When Cd2B (P-3m1) is calculated with PET-OMat-S (machine-learned potential), the B<sub>0</sub> is 70 GPa.
We ran LDA on C14 Be2Mo (P63/mmc) and found that its volume per atom is 10.0 Å3/atom.
We ran HISS+SOC on Cu<sub>2</sub>TiS<sub>3</sub> (C2/m) and found that its calculated min. direct gap is 1.723 eV.
When NaSrCdBi (F-43m) is calculated with SevenNet-0 (machine-learned potential), the lowest optical phonon frequency at Γ (imaginary shown as negative) is 36.15 1/cm.
We ran PBEsol on Zn<sub>4</sub>SeS<sub>3</sub>F<sub>4</sub> (P1) and found that its polycrystalline transverse sound velocity is 1.675 km/s and its elastic Debye temperature θ<sub>D</sub> is 203.1 K.
We ran HSE06 on TaMoCuPt (Pmmm) (on the lattice of TaMoIrPt) and found that its calculated E<sub>g</sub> is 0.00 eV.
We ran PBEsol on Ti2VB2 (P4/mbm) and found that its B<sub>0</sub> is 216 GPa.
When HgZrPd (P4/nmm) is calculated with optB88-vdW (remark: doubtful: it includes the strain energy of another functional's geometry), the E<sub>form</sub> is -0.36 eV per atom.
When Mg<sub>2</sub>ScPt<sub>3</sub> (P4/mmm) is calculated with MACE-MPA-0 (machine-learned potential), the E<sub>form</sub> is -1.00 eV per atom.
We ran LDA on Ti<sub>2</sub>GaC (R3m) (remark: doubtful: it includes the strain energy of another functional's geometry) and found that its E<sub>form</sub> is -0.79 eV per atom.
We ran HSE06 on Ta<sub>3</sub>CrMo<sub>2</sub>Co<sub>3</sub>Pt<sub>3</sub> (P-1) (remark: doubtful: it relaxed to a cell whose proportions differ from the given one's by over 8%) and found that its density of states N(E) averaged over approximately E<sub>F</sub> ± 0.4 eV is 0.493 states/eV per atom, its spin polarization near the Fermi level is 1.43 % and its maximum site-projected spin moment is 3.462 μ_B.
When VSnTaS<sub>6</sub> (P3m1) is calculated with rVV10 (remark: without LO-TO splitting), the highest Γ-point phonon frequency is 367 1/cm.